At the DFT (LDA) level, orthorhombic Sr3PtAl2InSi2 (Amm2) shows a density of states within about 0.2 eV of the Fermi energy of 0.420 states/eV per atom.

According to mBEEF, tetragonal SrCu6As2 (P4/mmm) has a density of states within about 0.2 eV of the Fermi energy of 0.278 states/eV per atom.